Calculated properties

At the r2SCAN+rVV10 level, an unsupported (010) nanosheet comprising 6 cationic layers of orthorhombic Pca21-Hf0.5Zr0.5O2 (polarization along the c axis, alternating Hf/Zr layers, coverage of 2 HF per 27 Å² on each surface) (remark: not checked against measurements) shows a surface stress along the 5.06 Å cell edge (tensile positive) of -0.99 N/m, a surface stress f⊥ (perpendicular to the 5.06 Å cell edge, positive for tension) of -0.19 N/m and an abs. shear surface stress (along the 5.06 Å cell axis) of 0.18 N/m.
At the r2SCAN+rVV10 level, an unsupported (001) nanosheet comprising 6 cationic layers of orthorhombic Pca21-ZrO2 (polar axis: c, cell area: 27 Å², positive face: N replaces O, negative face: H⁺ added, 1 of each per cell) (remark: not checked against measurements) shows a surface stress along the 5.06 Å cell edge (tensile positive) of -0.47 N/m, a surface stress f⊥ (perpendicular to the 5.06 Å cell edge, positive for tension) of -1.41 N/m and an abs. shear surface stress (along the 5.06 Å cell axis) of 0.51 N/m.